DFT results

## ordered NbW0.5Mo0.5(110) (Fm-3m, cubic), 4.5 Å thick film
DFT-LDA results
calculated E_gap: 0.00 eV

## La2PdAl6 (P-3m1), (10-10) surface, 21.0 Å film
DFT-LDA results
remark: doubtful: it includes the strain energy of another functional's geometry
surface formation energy: 1.14 J/m²

## MgCoCrS4 (Imma, orthorhombic), Nb at the Cr position, 1/4 substitution
sX-LDA results
calculated HOMO-LUMO energy gap ΔEHL: 0.000 eV
net spin magnetic moment per cell: 11 Bohr magnetons
largest local magnetic moment (spin contribution): 3.528 Bohr magnetons

## ordered Cs0.25Rb0.75F2 (Immm, orthorhombic)
DFT (r2SCAN) results
formation energy from the elements: -1.83 eV/atom